## orthorhombic barium metaplumbate, neutral V_Pb center, pure-element reservoirs, 30-atom supercell
PBEsol results
defect formation enthalpy ΔHf: 8.12 eV

## ZrTi2N3 (space group Immm, No. 71)
PET-OMAD-S (machine-learned potential) results
polycrystalline transverse sound velocity: 4.743 km s⁻¹
elastic Debye temperature θD: 725.0 K

## Zn5S4Se (space group R3m, No. 160)
Stillinger-Weber (force field) results
isotropic shear modulus μ (Hill approximation): 27.07 GPa
Young's modulus (Voigt–Reuss–Hill average): 73.23 GPa
elastic stiffness constant C11: 117.8 GPa
elastic stiffness constant C12: 63.69 GPa
elastic stiffness constant C13: 63.31 GPa
elastic stiffness constant C33: 129.8 GPa

## In2SeS (space group P3m1, No. 156), two-dimensional crystal, layer number N = 1
PBE+D3(BJ) results
cleaving energy: 0.30 J/m²

## WMoTe4 (space group P-3m1, No. 164), neutral V_Te center (site 3 of 4), pure-element reservoirs, 36-atom supercell
rev-vdW-DF2 results
defect formation enthalpy ΔHf: 2.79 eV

## diamond cubic silicon (space group Fd-3m, No. 227), P_Si center, 1 out of 32
LDA results
calculated largest energy gap near the Fermi level: 0.508 eV
calculated energy separation between the highest filled and lowest empty states: 0.000 eV
lab value: undoped Si (Fd-3m): band gap = 1.17 eV (indirect)

## zinc-blende SiGe (space group F-43m)
PW91 results
elastic Debye temperature θD: 449.6 K

## orthorhombic iridium monosilicide(001) surface, slab thickness = 12.6 Å
PBE results
surface energy: 2.16 J/m²